{"formula": "monoclinic zirconium(IV) oxide", "sg": "P21/c", "case": "lanthanum-for-zirconium substitution, charge +2, spin 3/2, about C1 symmetry, nucleus: Zr with 7 O at 2.01 to 2.35 Å, 7.51 Å from the atom with the most spin", "xc": "DFT-HSE06", "remark": "a lower, rearranged state exists", "quadrupolar coupling constant of ⁹¹Zr [MHz]": -43.7, "asymmetry parameter η": 0.16, "net unpaired spin inside the atomic Voronoi polyhedron [electrons]": -0.015, "l = 0 projected spin population in the atom's PAW sphere [electrons]": -0.003, "d-orbital spin population in the atom's PAW sphere [electrons]": -0.012}
{"formula": "HfZrO4", "sg": "Pc", "case": "Sr on Hf's site next to Sr on Hf's site, polar orthorhombic phase, Hf and Zr in alternate (001) planes, charge -1, spin 1/2, about C1 symmetry, nucleus: Zr with 7 O at 2.02 to 2.29 Å, 3.99 Å from the atom with the most spin", "xc": "DFT-HSE06", "remark": "this charge is never the stable one", "quadrupolar coupling constant of ⁹¹Zr [MHz]": 23.3, "asymmetry parameter η": 0.89, "net unpaired spin inside the atomic Voronoi polyhedron [electrons]": 0.010, "l = 0 projected spin population in the atom's PAW sphere [electrons]": 0.003, "Np↑ − Np↓ in the atom's PAW sphere [electrons]": 0.003, "d-orbital spin population in the atom's PAW sphere [electrons]": 0.004}